* TiMnFe<sub>2</sub>Ir<sub>2</sub>Al<sub>2</sub> (P-4m2): SevenNet-l3i5 (machine-learned potential) (remark: without LO-TO splitting) highest zone-center phonon frequency 359 cm-1
* Rh2CoPb (I4/mmm): DFT-PBEsol (remark: without LO-TO splitting) highest zone-center phonon frequency 208 cm-1
* InGaSeTe (P-6m2): MACE-MPA-0+D3(BJ) (machine-learned potential) (remark: without LO-TO splitting) highest zone-center phonon frequency 255 cm-1
* V<sub>2</sub>CSb (P6<sub>3</sub>/mmc): hybrid DFT (HSE06) (remark: without LO-TO splitting) highest zone-center phonon frequency 676 cm-1
* Cs<sub>2</sub>LiFeCl<sub>6</sub> (Fm-3m): SevenNet-l3i5 (machine-learned potential) (remark: not the ground state; without LO-TO splitting) highest zone-center phonon frequency 318 cm-1
* MgZrN<sub>2</sub> (P3m1): PET-MAD-S 1.6 (machine-learned potential) (remark: without LO-TO splitting) highest zone-center phonon frequency 661 cm-1
* PZT 50/50 (P4/mmm): SevenNet-0+D3(BJ) (machine-learned potential) (remark: without LO-TO splitting) highest zone-center phonon frequency 736 cm-1
* uranium trialuminide (Pm-3m): hybrid DFT (HSE06) (remark: not the ground state; doubtful; without LO-TO splitting) highest zone-center phonon frequency 266 cm-1
* TiCoPtAl (P4<sub>2</sub>22): MACE-MPA-0 (machine-learned potential) (remark: without LO-TO splitting) highest zone-center phonon frequency 347 cm-1
* ScTiCu<sub>4</sub> (P4/mmm): PET-OMat-S (machine-learned potential) (remark: without LO-TO splitting) highest zone-center phonon frequency 270 cm-1
* TiV<sub>2</sub>Mo (Immm): hybrid DFT (HSE06) (remark: without LO-TO splitting) highest zone-center phonon frequency 294 cm-1
* Hg1 Na2 S1 Se3 Sn1 (Cm): PET-OMAD-S (machine-learned potential) (remark: without LO-TO splitting) highest zone-center phonon frequency 307 cm-1
* CsMg<sub>4</sub>PAs<sub>2</sub> (P4/mmm): DFT-PBEsol (remark: without LO-TO splitting) highest zone-center phonon frequency 318 cm-1
* RhAl<sub>3</sub> (P6<sub>3</sub>/mmc): SevenNet-l3i5 (machine-learned potential) (remark: without LO-TO splitting) highest zone-center phonon frequency 366 cm-1
* C<sub>4</sub>H<sub>5</sub>PO<sub>4</sub>S (P-1): r²SCAN+rVV10 (remark: without LO-TO splitting) highest zone-center phonon frequency 3167 cm-1
* Sr<sub>2</sub>SnP<sub>2</sub> (Immm): PET-OMAD-S (machine-learned potential) (remark: without LO-TO splitting) highest zone-center phonon frequency 339 cm-1